Computed values

## Hf3MnIr2 (P4/mmm), (110) surface, 4.6 Å film
PBEsol+SOC results
remark: doubtful
density of states within about 0.2 eV of the Fermi level: 1.007 states/eV per atom

## Zr2Ni4ZnAl (P-3m1), (10-10) surface, 7.0 Å film
MS-B86bl results
density of states within about 0.2 eV of the Fermi level: 0.634 states/eV per atom